First-principles data

Formula	Symmetry	Theory	Enthalpy of formation [eV atom⁻¹]
AgGa4AlSe8	P-42m	HSE06 hybrid DFT	-0.7